Simulation summary

- In6AlP7 in Cm, neutral P vacancy (site 4 of 4), 28-atom cell, from the pure elements: DFT-PBEsol ΔEf 3.05 eV
- tetragonal Mg10LaBa3Si6 in I4mm, #107: DFT-r2SCAN density 3.228 g/cc, average nearest-neighbor distance ⟨dNN⟩ 2.824 Å, lattice constant a 6.502 Å, c-axis length 23.43 Å, avg. distance from La to its 12 NNs 3.531 Å, avg. distance from Ba to its 12 NNs 3.525 Å
- Y3Zr2N4 in P-3m1, neutral Zr-on-Y antisite (6-fold site), 36-atom cell: DFT-r2SCAN near-Fermi-level density of states (DOS, window half-width ≈ 0.4 eV) 0.373 states/eV per atom
- monoclinic Hf3Ba3As5P in Cm, #8: DFT-HSE06 calculated Eg 0.00 eV
- rhombohedral Ni3Pd3Co in R3m, #160, (11-20) facet, 6.5 Å thick film: DFT-r2SCAN calculated Eg 0.00 eV
- rhombohedral AgNiF2 in R-3m, #166: AM05 calculated Eg 0.00 eV
- triclinic Bi2CsBr7 in P-1, #2, Sn substitutional on Bi (SnBi) (site 2 of 2), 1 in every 8 substituted: SevenNet-0+D3(BJ) (machine-learned potential) energy of substitution 0.14 eV
- orthorhombic HfCaSr5O8 in Immm, #71: DFT-r2SCAN Voigt–Reuss–Hill shear modulus 61.23 GPa, Hill Young's modulus EH 151.6 GPa, excess enthalpy over a mechanical mixture of Fm-3m Sr6HfO8 and Fm-3m Ca6HfO8 12.81 meV per atom, VRH Poisson's ratio 0.238, polycrystalline longitudinal elastic wave velocity vl 5.889 km s⁻¹, polycrystalline shear wave velocity 3.453 km s⁻¹
- CsFeGaF6 in P312, (11-20) surface, 5.4 Å film: DFT-PBEsol ionization potential (IP) 3.34 eV
- cubic Co5Se8 in F-43m, #216: DFT (LDA) (remark: doubtful: it includes the strain energy of another functional's geometry) formation energy from the elements -0.36 eV per atom
- TaMo3S6Se2 in P-6m2: GFN1-xTB (tight binding) (remark: doubtful: it relaxed to a cell whose proportions differ from the given one's by over 8%) near-Fermi-level density of states (DOS, window half-width ≈ 0.4 eV) 0.257 states/eV per atom
- NbAu2Zn3 in P4/mmm, neutral Zn vacancy (next to 8 Au and 4 Zn), 24-atom cell, from the pure elements: r2SCAN-L (remark: doubtful: it includes the strain energy of another functional's geometry) ΔEf 0.35 eV
- tetragonal Mg3Si2 in P4_32_12, #96, (1 0 0) facet, 10.4 Å thick film: DFT (LDA) (remark: doubtful: it includes the strain energy of another functional's geometry) surface formation energy 0.81 J/m2
- monoclinic ordered Sn0.125Ge0.8125Si0.0625 in Cm, #8, neutral native Sn interstitial (Sn_i), pure-element reservoirs, 32-atom supercell: DFT-r2SCAN (remark: doubtful: a label or description may not fit the structure that was computed) ΔEf 3.86 eV
- monoclinic FeAgS2O8 in C2/m, #12, Mn substitutional on Fe (MnFe), 1 in every 4 substituted: DFT-r2SCAN (remark: not the ground state) calculated largest energy gap near the Fermi level 0.573 eV, calculated highest occupied to lowest unoccupied eigenvalue gap 0.573 eV
- HfFe4Al8 in I4/mmm, Pb substituting for Al (12-fold site), 1 in 32: MACE-MPA-0 (machine-learned potential) energy of substitution 2.76 eV